Calculated properties

NbZrN2 in P4/mmm, No. 123 ((001) biaxial strain, ε = +2.4%) was studied in r2SCAN (remark: without LO-TO splitting), where its top zone-centre optical mode equals 515 cm^-1.
Within r2SCAN, AgMo in Cmmm, No. 65 (shear strain of +2.25% between the [010] and [100] directions) (remark: without LO-TO splitting) is found to have a top zone-centre optical mode of 204 cm^-1.
InLiCl2 in P4/mmm, No. 123 was studied in PBEsol (remark: without LO-TO splitting), where its top zone-centre optical mode equals 219 cm^-1.
Within PW91, lithium calcium hexafluoroaluminate in P312, No. 149 (remark: without LO-TO splitting) is found to have a top zone-centre optical mode of 556 cm^-1.